First-principles data

| Formula | Space group | Case | Method | Remark | Isotropic part of the ⁸⁹Y hyperfine tensor [MHz] | A$_{dip}$(⁸⁹Y) (A∥ = A$_{iso}$ + 2A_dip) [MHz] |
|---|---|---|---|---|---|---|
| cubic Y$_{2}$O$_{3}$ | No. 206 | complex of the Y vacancy and substitutional F on the O site, charge -1, spin 1/2, on the Y site with 6 O at a mean 2.28 Å, about C1 symmetry, nucleus: Y with 6 O at 2.21 to 2.37 Å, 2.28 Å from the atom with the most spin | DD-PBE0 on HSE06 geometries | this charge is never the stable one; the isotropic part lacks core polarization | 7.64 | -0.17 |